Calculated properties

gaseous NbO(NH2)3 (name: triamidooxoniobium) was studied in binary-encounter-Bethe (BEB) theory on G0W0 levels//ωB97X-D3(BJ) (remark: not checked against measurements; a structure keeps a stray imaginary mode), where its total electron impact ionisation cross-section at 10 eV equals 0.135 Å², its total electron impact ionisation cross-section at 12 eV equals 0.843 Å², its total electron impact ionisation cross-section at 15 eV equals 2.66 Å², its total electron impact ionisation cross-section at 20 eV equals 5.93 Å², its total electron impact ionisation cross-section at 30 eV equals 10.4 Å² and its total electron impact ionisation cross-section at 50 eV equals 14.2 Å².

Within r2SCAN+rVV10, a ferroelectric Pca2_1 ZrO₂(001) film sandwiched between W(110) electrodes under short-circuit conditions (8 cation planes thick, bcc W strained to fit the film, abrupt single-domain model, polarization counted from cubic fluorite, with 1/2 H added for each outermost cation at its top interface, polarized toward the top interface) (remark: not checked against measurements) is found to have a change in electron barrier height at the top interface relative to the stoichiometric interface of -0.21 eV.

Within PBEsol on r2SCAN geometries, K on Nb's site in NbC in Fm-3m (remark: not checked against measurements; the ideal crystal is unstable in this method; may not be converged with the cell's size) is found to have a heat of solution of potassium (references: bulk K and bulk Nb) of 7.27 eV.

The band of the C-C stretch of CH3 bonded to C (the 3rd highest in wavenumber of 3 such; 2 modes per cell) at the reacting site after the step O-H* + Mo(NtBu)2(NMe2)2 → O-Mo(NtBu)2(NMe2)* + HNMe2 on α-cristobalite SiO₂(101) surface with 4.9 single silanol groups per nm² (cell area 1.6 nm²) was studied in rev-vdW-DF2 (remark: not checked against measurements; the product may have lower forms), where its infrared band strength per cell for out-of-plane polarisation equals 0.4 km/mol.

Within HSE06-D3//r2SCAN+rVV10, SiH₂I₂ on fluorinated anatase-phase TiO₂(101) with terminal and bridging F densities of 5.2 and 5.2 nm⁻² (coverage 0.86 per nm², reacted: split into SiH2FI (with F from the surface, unbound) and I (on Ti), 1 I-Si bond opened) (remark: not checked against measurements; other products may be lower) is found to have an energy of reactive adsorption from the gas phase, negative for exothermic adsorption of -0.90 eV.

Al(C₂H₅)₃Cl surface species on a Ni₂Al₃(10-11) slab with aluminum termination was studied in RPBE//rev-vdW-DF2 (remark: the same calculation in rev-vdW-DF2 missed its lab check), where its formation energy relative to Al(s), CH₄(g), HCl(g) and H₂(g) equals 3.06 eV.

Ga-on-As defect near the interface of Al₂O₃ on an As-terminated GaAs(001) substrate (9.4 Å into the GaAs from interface 2, the lower As-terminated (001) face of GaAs against Al2O3, at a site bonded to 4 Ga) was studied in TASK (remark: one site in one model; shallow levels aren't counted), where its q(E_F = E_VBM), GaAs equals 0.00 e and its stable charge state at the CBM of GaAs equals -2 e.

Within optB86b-vdW on r2SCAN geometries, Sb on Ti's site in Ti in P63/mmc (remark: not checked against measurements) is found to have a Sb defect formation energy (reference: elemental bulk Sb) of -1.19 eV.

Within HSE06+D3(BJ)//r2SCAN+rVV10, a lone germanium adatom on a hexagonal BN monolayer (remark: not checked against measurements) is found to have an adatom adsorption energy, E_ads = E(slab+atom) − E(slab) − E(atom) of -0.663 eV.

Si–N bond cleavage in Si(CH₃)(NH₂)₂-NHSiH₃ (SiCN cluster model) by HO₂⁻ in aqueous solution with the anion's O–O bond left intact (1 M etchant, 3 more waters treated explicitly, associative channel, distinct from the lowest-lying path found) was studied in ωB97M-V/SMD//B3LYP-D4 (remark: this method missed its lab check; ωB97M-V's Si-N barriers are far below those from measured etch rates), where its ΔG‡ at 25 °C (maximum rise in G from the reactants or any prior minimum) equals 69.1 kJ/mol.

Within RPBE at r2SCAN's lattice, the Ca-B pair (Ca_Al–B_Al) in 2H-AlN (charge 0, Cs symmetry, local vibrational mode: the highest of 2, mainly a stretch of N-B) is found to have a harmonic frequency of 1134 cm^-1.

An F atom (bonded to Mo; F-Mo 1.80 Å; one of 2 alike) of intact adsorbed MoF6 on monoclinic HfO₂(001) after fluorination, with 7.6 F atoms/nm² in bridge sites (coverage 0.95 × 10¹⁴ cm⁻²) was studied in r2SCAN+rVV10 (remark: one of several forms of this termination; the surface is metastable, as it has a lower form; partly dissociated, with a bond stretched by over 18%; at best metastable, as a reacted form is lower), where its height above the topmost non-hydrogen atom of the adsorbate-free surface equals 2.4 Å.

thermal atomic layer deposition of Ir on Ir(100) from Ir(acac)(CO)₂ and H₂, with the metal precursor dosed first (doses: 10 Pa for 2 s then 100 Pa for 10 s, with 5 s purges, acac: acetylacetonate) was studied in a mean-field microkinetic model on optB88-vdW//rev-vdW-DF2 (worse than guessing on published processes) (remark: this model missed its lab check; the model has no sink for the precursor's carbon, so any that stays limits growth; no growth of Ir; that may be false, as this functional puts deposition too far uphill), where its net Ir atom uptake per ALD cycle at 100 °C equals 0.0093 atoms/nm².

P substituting for Al at the RuAl(110)/Ta-terminated WC-type TaN(0001) coincidence interface (1 solute per 1.51 nm², 6:10 surface unit cell match, twist angle 24.7°, TaN strain 1.6% and -0.5%) was studied in RPBE (remark: the same calculation in r2SCAN missed its lab check; an idealized interface, with no sites tried inside the TaN; the conductor would break within itself first), where its Rice-Wang strengthening energy per solute atom (positive = strengthening, negative = embrittling), solute remaining on the RuAl surface equals -0.07 eV.

Within rev-vdW-DF2, the decomposition of *CCO to *CO and *C on O-modified Mo(321) (O adatom coverage 18.9 nm⁻²) (surface cell area 1.11 nm²) (remark: this method missed its lab check on clean surfaces' barriers; the surface itself rearranges; the layer rearranges into a higher form than its reference, and a lower one may exist; an adsorbed state may be short-lived; the layer has a lower arrangement that the search missed; counts from the reactant's rearranged layer; may include a further rebuilding of the surface) is found to have an activation energy of the reverse reaction from the separately adsorbed products of 3.87 eV.

An additional atom of phosphorus in ZrSi₂ in Cmcm (kick-out configuration on an Si site) was studied in PBEsol + defect scattering theory (remark: not checked against measurements; a host atom left its site as it relaxed), where its Tr(Δρ_0)/(3c) (c → 0) equals 55.8 μΩ cm per at.%.